Computed values

Formula; Symmetry; Theory; Result
ScGa2AlO6; Cm, monoclinic; MACE-MPA-0 (machine-learned potential); average volume per atom 11.3 Å³ per atom
2H-SiGe; -; GFN1-xTB (tight binding); total-energy difference E − E_C2/m 22.48 meV per atom